Calculated properties

Formula  Space group  Method  Electron effective mass m* [m_e]  measured
Nd₂O₂S (neodymium oxysulphide)  #164  DFT (r2SCAN)  0.67  -
C₁₃H₁₃NO₃  #2  r2SCAN+rVV10  5.70  -
PbBiO(AsO₄)  #12  DFT (r2SCAN)  0.47  -
CuInTe2  I-42d  r2SCAN+rVV10  0.07  electron mass 0.155 m_e (density-of-states, n-type, carrier concentration vs temperature)
Ca₂ScSbO₆  #12  DFT (r2SCAN)  0.66  -
ZnNiSnO(PO₄)₂  #62  r2SCAN+U  0.47  -
Ba₄TiIrO₈  #65  DFT (r2SCAN)  16.00  -
RbLiSnSe₃  #11  r2SCAN+rVV10  0.28  -
Rb₂HgTcCl₆  #12  r2SCAN+rVV10  4.30  -
C17H15FO3S  P-1  r2SCAN+rVV10  17.00  -
La₂NiO₃F₂  #66  r2SCAN+U  4.90  -
Pb₂Tb₂O₇  #227  DFT (r2SCAN)  0.33  -
C₇H₅ClN₄  #2  r2SCAN+rVV10  6.40  -
PbZr(PO₄)₂  #12  DFT (r2SCAN)  2.40  -
LiTiBr₄  #10  r2SCAN+U+rVV10  11.00  -
V(BF4)F  C2/c  r2SCAN+U  2.40  -
LiAgS4O14  P-1  DFT (r2SCAN)  8.60  -
C₁₆H₈F₄N₂S₂  #14  r2SCAN+rVV10  4.90  -
Sr₁₆V₁₂O₃₉  #1  r2SCAN+U  0.69  -
KV₂(PO₄)₃  #9  r2SCAN+U  11.00  -
RbC₆HO₄Cl₂·2H₂O  #14  r2SCAN+rVV10  3.20  -
Ba₈SrCa₃W₄O₂₄  #2  DFT (r2SCAN)  0.92  -
BaTa₂S₆  #12  r2SCAN+rVV10  1.10  -
K₂OsBr₂Cl₄  #12  r2SCAN+rVV10  7.40  -